DFT results

Ni3Ta4Si2 [No. 189]; r2SCAN; energy of formation: -0.33 eV per atom